DFT results

Formula & Space group & Theory & Ionization energy [eV] \\
\hline
Ga5P3Se3(010) slab & #7 & r2SCAN+rVV10 & 5.8 \\
CdIn2SiAs4(102) slab & #121 & r2SCAN+rVV10 & 5.2 \\
AgBS2(110) slab & #122 & DFT (r2SCAN) & 5.9 \\
HfGe2N4(110) slab & #91 & DFT (r2SCAN) & 4.8 \\
CsKPdP2(110) slab & #63 & r2SCAN+rVV10 & 1.9 \\
Ca2GeO4(001) slab & #61 & DFT (r2SCAN) & 4.5 \\
Ni4Ta2O9(10-12) slab & #165 & r2SCAN+U & 6.8 \\
AgBiO2(01-12) slab & #166 & r2SCAN+rVV10 & 4.4 \\